Calculated properties

Q: What does AM05 give for Y₂In (space group P6₃/mmc, No. 194) (remark: doubtful: it includes the strain energy of another functional's geometry)?
A: The formation energy is -0.41 eV/atom.

Task: estimate the PET-OMat-S (machine-learned potential) result for NiCuAl₂ (space group P4/mmm, No. 123).
Answer: formation energy -0.44 eV/atom